Hf2Al3 (space group Fdd2, #43) was studied in r2SCAN+rVV10, where its density equals 8.15 g/cm³, its E_hull (compound itself excluded from the hull) equals 22 meV atom⁻¹, its cohesive energy equals 5.40 eV per atom and its density of states at the Fermi energy equals 0.44 per eV per atom. When it is measured, the density is 8.036 g/cm³ (X-ray).
BaAgBi (space group P63/mmc, #194) was studied in DFT (r2SCAN), where its density equals 7.46 g/cm³, its E_hull (compound itself excluded from the hull) equals -68 meV atom⁻¹ and its density of states at the Fermi energy equals 0.01 per eV per atom.
Within r2SCAN+rVV10, Ca2Pt2In (space group C2/c, #15) is found to have a density of 8.71 g/cm³, an E_hull (compound itself excluded from the hull) of -39 meV atom⁻¹, a cohesive energy of 4.81 eV per atom and a density of states at the Fermi energy of 0.31 per eV per atom.
Within DFT (r2SCAN), RhSbAs (space group P21/c) is found to have a density of 8.40 g/cm³, an E_hull (compound itself excluded from the hull) of -25 meV atom⁻¹ and a cohesive energy of 4.16 eV per atom. Experimentally, RhSbAs (P21/c) has a density of 8.55 g/cm³ (arsenopyrite, 298 K).
Within DFT (r2SCAN), ScWB4 (space group Immm, #71) is found to have a density of 8.31 g/cm³, an E_hull (compound itself excluded from the hull) of 58 meV atom⁻¹, a cohesive energy of 6.80 eV per atom and a density of states at the Fermi energy of 0.27 per eV per atom.
Within DFT (LDA), melilite-type Y2Be2SiO7 is found to have a density of 4.59 g/cm³ and an E_hull (compound itself excluded from the hull) of -22 meV atom⁻¹. In the lab, it shows a density of 4280 kg/m³.
Nb5Se2S2 (space group C2/m) was studied in DFT (r2SCAN), where its density equals 7.02 g/cm³, its E_hull (compound itself excluded from the hull) equals 17 meV atom⁻¹, its cohesive energy equals 5.71 eV per atom and its density of states at the Fermi energy equals 0.52 per eV per atom.
K2HgGeTe4 (space group I-42m) was studied in r2SCAN+rVV10, where its density equals 5.47 g/cm³, its E_hull (compound itself excluded from the hull) equals -25 meV atom⁻¹ and its cohesive energy equals 2.72 eV per atom.
Ca2Ge7O16 (space group P-4b2, #117) was studied in DFT (r2SCAN), where its density equals 4.66 g/cm³, its E_hull (compound itself excluded from the hull) equals 2 meV atom⁻¹ and its cohesive energy equals 5.19 eV per atom.
MgCo6P4 (space group P-6m2) was studied in DFT (r2SCAN), where its density equals 6.78 g/cm³, its E_hull (compound itself excluded from the hull) equals -7 meV atom⁻¹, its cohesive energy equals 4.50 eV per atom and its density of states at the Fermi energy equals 0.40 per eV per atom.
BiInO3 (space group Pna21) was studied in DFT (r2SCAN), where its density equals 8.72 g/cm³, its E_hull (compound itself excluded from the hull) equals 28 meV atom⁻¹ and its cohesive energy equals 4.16 eV per atom.
Within DFT (r2SCAN), Zr2Rh3Pd3 (space group Pmmm, #47) is found to have a density of 10.80 g/cm³, an E_hull (compound itself excluded from the hull) of 42 meV atom⁻¹, a cohesive energy of 5.76 eV per atom and a density of states at the Fermi energy of 0.77 per eV per atom.